First-principles data

crystal; space group; case; method; result
bcc vanadium; -; +0.75% uniaxial strain along [111]; MEAM (force field); "strain energy E_s 0.304 meV per atom; uniaxial stress σ (positive in tension) 0.935 GPa"
HgZn₄SSe₄; R3m, No. 160; +1% biaxial strain in the (10-10) plane, other dimensions held; MACE-MPA-0 (machine-learned potential); "strain energy E_s 1.926 meV per atom; avg. in-plane stress (+ = tension) 1.240 GPa"
Cd4ZnSTe4; R3m; -0.5% biaxial strain in the (11-20) plane; PBEsol; "strain energy E_s 0.362 meV per atom; avg. in-plane stress (+ = tension) -0.376 GPa"
Ga₂AlP₃; P3m1, No. 156; +2% biaxial strain in the (0001) plane, other dimensions held; PBEsol+D3(BJ); "strain energy E_s 10.68 meV per atom; avg. in-plane stress (+ = tension) 4.157 GPa"
Cu2ZnGeTe4; I-4; -0.5% biaxial strain in the (110) plane; BEEF-vdW; "strain energy E_s 0.414 meV per atom; avg. in-plane stress (+ = tension) -0.424 GPa"
CuAu-ordered copper aluminum diselenide; -; -1.6% uniaxial strain along [110]; LDA; "strain energy E_s 0.641 meV per atom; uniaxial stress σ (positive in tension) -0.633 GPa"
AlN; F-43m; -1% biaxial strain in the (001) plane; TM; "strain energy E_s 1.919 meV per atom; avg. in-plane stress (+ = tension) -2.900 GPa"
CuHg₂InSe₄; I4̄, No. 82; +1% biaxial strain in the (001) plane, other dimensions held; PBEsol; "strain energy E_s 1.937 meV per atom; avg. in-plane stress (+ = tension) 1.153 GPa"